Calculated properties

Compound; Symmetry; System; expt.; Method; Remark; Result
TeZn; -; (110)-plane biaxial strain: -1%; unstrained TeZn (cubic, F-43m): band gap 2.25 eV (300 K); GW (G₀W₀@PBE); -; computed direct gap Eg,dir 1.979 eV
NbV2MoSe6; R3; -; -; PW91; doubtful; magnetic moment per atom 0.20 μB/atom